Simulation summary

* Zr8Ti15GeO47 in P1: r²SCAN B_0 189 GPa
* FeCoAl2(310) slab in I4/mmm: r²SCAN workfunction 4.31 eV
* BiAs in Pnma: r2SCAN+rVV10 B_0 32 GPa
* BaZrTeO6 in P312, neutral O vacancy, O-rich: r²SCAN formation energy E_f 3.22 eV
* Hf7RuO16 in P1: r²SCAN maximum local moment m_max 1.11 μ_B, magnetisation μ_0M 0.00 T, energy of the lowest non-ferromagnetic order relative to the ferromagnetic state -2 meV per magnetic atom
* ordered Mg0.125Zn0.875O in P3m1: HSE06 computed E_gap 2.80 eV
* Fr2Pd3Se4 in Fmmm: r²SCAN ΔH_f -0.84 eV per atom
* Co4Ge in I4/m, (132) surface: RPBE (remark: relaxed again to a c axis 23% longer than its try's) O adsorption energy (RPBE) -0.06 eV, N adsorption energy (RPBE) -0.26 eV, RPBE adsorption energy difference E_ads(N) − E_ads(O) -0.20 eV